MVS predicts that ZrNi$_4$Ag (F$\bar{4}$3m) ((001) in-plane biaxial strain of -1.2%) has a density of states N(E) averaged over approximately E$_F$ ± 0.2 eV of 0.671 states/eV per atom. OFR2 predicts that ZrPdCu$_4$ (F$\bar{4}$3m) has a density of states N(E) averaged over approximately E$_F$ ± 0.2 eV of 0.419 states/eV per atom.